Computed values

Calculations on Al5Cu2AgNi2 [No. 12] with SevenNet-0 (machine-learned potential) yield a G_VRH of 31.07 GPa, a Young's modulus E in the Hill approximation of 84.70 GPa, a VRH Poisson's ratio of 0.363, a v_L (polycrystal) of 5.066 km/s, a polycrystalline shear wave velocity of 2.350 km/s and a Debye temperature Θ_D from the average sound velocity of 324.1 K.